At the DFT-r2SCAN level, orthorhombic La2NiGe3 in Pmm2 shows an electrical resistivity at 300 K of 103 μΩ·cm.

According to DFT-r2SCAN, tetragonal Sc3Si2 in P4/mbm has an electrical resistivity at 300 K of 60 μΩ·cm.

According to DFT-r2SCAN, Y2AgGe in Amm2 has an electrical resistivity at 300 K of 43 μΩ·cm.

According to DFT-PBEsol, tetragonal TaCoAl5 in P4/mmm has an electrical resistivity at 300 K of 24 μΩ·cm.

According to DFT-r2SCAN, cubic MgRh2Zn in Fm-3m has an electrical resistivity at 300 K of 6 μΩ·cm.

At the DFT-PBEsol level, ZrTa2W3 in P4/mmm (on the lattice of ZrTa2Nb3) shows an electrical resistivity at 300 K of 17 μΩ·cm.

At the DFT-PBEsol level, ZrPdTe4 in P-3m1 shows an electrical resistivity at 300 K of 39 μΩ·cm.

At the DFT-PBEsol level, rhombohedral MgGe2 in R-3m shows an electrical resistivity at 300 K of 37 μΩ·cm.

According to DFT-PBEsol, MAX-phase Mo2GaC has an electrical resistivity at 300 K of 26 μΩ·cm.

According to DFT-r2SCAN, orthorhombic V2MoAl in Ama2 (remark: doubtful) has an electrical resistivity at 300 K of 163 μΩ·cm.

According to DFT-PBEsol, Hf4AsGaN2 in P-6m2 has an electrical resistivity at 300 K of 40 μΩ·cm.

According to DFT-r2SCAN, orthorhombic Y2PdSi in Amm2 has an electrical resistivity at 300 K of 49 μΩ·cm.

According to DFT-r2SCAN, Zr3CN2 in Cm (on the lattice of Nb3CN2) has an electrical resistivity at 300 K of 45 μΩ·cm.

According to DFT-r2SCAN, hexagonal NbAu3 in P63/mmc (at the lattice parameters of NbPd3) has an electrical resistivity at 300 K of 115 μΩ·cm.

At the DFT-PBEsol level, orthorhombic TiMo2 in Cmmm shows an electrical resistivity at 300 K of 15 μΩ·cm.

At the DFT-r2SCAN level, trigonal TiNbNi2Zn2 in P-3m1 shows an electrical resistivity at 300 K of 19 μΩ·cm.

According to DFT-r2SCAN, cubic YPt in Pm-3m (remark: doubtful: two programs disagree under PBEsol) has an electrical resistivity at 300 K of 10 μΩ·cm.

At the DFT-r2SCAN level, cubic CaYCuSi in F-43m shows an electrical resistivity at 300 K of 32 μΩ·cm.

At the DFT-r2SCAN level, BaInGa2Ge in Imm2 shows an electrical resistivity at 300 K of 27 μΩ·cm.

At the DFT-PBEsol level, Y2LiSb4 in P-4m2 shows an electrical resistivity at 300 K of 21 μΩ·cm.

According to DFT-r2SCAN, Pt2Au in I4/mmm (on the lattice of Pt2Pd) has an electrical resistivity at 300 K of 8 μΩ·cm.

At the DFT-PBEsol level, tetragonal Ba2Li in I4/mcm (remark: doubtful) shows an electrical resistivity at 300 K of 170 μΩ·cm.

At the DFT-r2SCAN level, RuPd2NiGe2 in P-4m2 shows an electrical resistivity at 300 K of 70 μΩ·cm.

According to DFT-r2SCAN, Ca2CuZn6 in P-3m1 has an electrical resistivity at 300 K of 27 μΩ·cm.

At the DFT-r2SCAN level, cubic Rh2CuGe in Fm-3m shows an electrical resistivity at 300 K of 5 μΩ·cm.

According to DFT-r2SCAN, LaPd2Ga3 in P6/mmm has an electrical resistivity at 300 K of 19 μΩ·cm.

According to DFT-PBEsol, orthorhombic BaAgAuGa2 in Imm2 has an electrical resistivity at 300 K of 34 μΩ·cm.

According to DFT-PBEsol, HfNi6Sn in P4/mmm has an electrical resistivity at 300 K of 18 μΩ·cm.

According to DFT-r2SCAN, AgLaSn in I4/mmm has an electrical resistivity at 300 K of 154 μΩ·cm.

At the DFT-PBEsol level, tetragonal HfTaCd in P4/nmm (at the lattice parameters of HfTaAg) shows an electrical resistivity at 300 K of 32 μΩ·cm.

According to DFT-PBEsol, trigonal TaNb2TiN4 in P3m1 has an electrical resistivity at 300 K of 34 μΩ·cm.

At the DFT-PBEsol level, tetragonal SrSnN in P4/nmm shows an electrical resistivity at 300 K of 16 μΩ·cm.